| formula | space group | system | theory | workfunction [eV] |
|---|---|---|---|---|
| rhombohedral Cr2 Mn1 Te6 V1 (2-1-16) surface | R-3, no. 148 | - | r2SCAN | 5.1 |
| trigonal Co2 Pt1 (10-12) surface | P-3m1, no. 164 | - | r2SCAN | 4.9 |
| Cr7MnSi16 | P4/mmm | (201) surface | r2SCAN | 4.9 |
| LiLa2Rh4As3 | P-4m2 | (112) surface | r2SCAN | 3.5 |
| tetragonal Fe4 Ir1 (1 0 1) surface | I4/m, no. 87 | - | r2SCAN | 4.2 |
| tetragonal Ni4 Sc1 Si2 (3 1 0) surface | P42/mnm, no. 136 | spin-unpolarized | r2SCAN | 4.4 |
| tetragonal I2 K2 Rb1 (1 1 2) surface | P4/nmm, no. 129 | - | r²SCAN+rVV10 | 2.0 |
| tetragonal Be4 Cr1 H4 (1 0 0) surface | I4/mmm, no. 139 | spin-unpolarized | PBEsol | 3.7 |